(110)-oriented CoNi2Cu surface in P4/mmm, 7.0 Å film by LDA => work function 5.12 eV
NbPt6Ni2, film with its surfaces parallel to the (100) planes, about 11 Å thick (on the ordered crystal's own axes), with Ir for the outermost Pt by r²SCAN => work function 5.09 eV